First-principles data

Task: estimate the HSE06 hybrid DFT result for As on Si's site next to Ga on Si's site in alpha-quartz SiO2 (P3221) (charge -1, spin 1/2, about C1 symmetry, nucleus: As with 4 O at 1.69 to 1.88 Å, part of the defect and with the most spin) (remark: this charge is never the stable one).
Answer: CQ(⁷⁵As) -131 MHz, electric field gradient asymmetry parameter 0.10, site spin magnetisation (Voronoi-cell integration) 0.381 electrons, s contribution to the site's PAW-sphere spin magnetisation 0.164 electrons, p-orbital spin population in the atom's PAW sphere 0.090 electrons and d-orbital spin population in the atom's PAW sphere 0.013 electrons

Q: What does HSE06 hybrid DFT give for an Ag atom occupying a Ga lattice site (AgGa) in gallium monoarsenide (charge -1, spin 1/2, about C1 symmetry, nucleus: As with 4 Ga at 2.45 to 2.47 Å, 3.95 Å from the atom with the most spin) (remark: sensitive to the k-mesh; rough, as it's sensitive to the k-mesh)?
A: The CQ(⁷⁵As) is -6.73 MHz and the electric field gradient asymmetry parameter is 0.32.

Task: estimate the DD-PBE0 on HSE06 geometries result for the As–N complex (AsC–NC) in cubic carbon (Fd-3m) (charge +1, spin 1/2, about Cs symmetry, nucleus: As with 1 N at 1.71 Å and 3 C at 1.77 to 1.78 Å, part of the defect, 2.71 Å from the atom with the most spin).
Answer: CQ(⁷⁵As) 110 MHz and site spin magnetisation (Voronoi-cell integration) 0.005 electrons

Task: estimate the PBEsol on HSE06 geometries result for the As–Ca complex (AsN–CaGa) in gallium mononitride (charge 0, spin 1/2, about C3v symmetry, nucleus: As with 3 Ga at 2.28 Å and 1 Ca at 2.63 Å, part of the defect and with the most spin).
Answer: CQ(⁷⁵As) 179 MHz and site spin magnetisation (Voronoi-cell integration) 0.492 electrons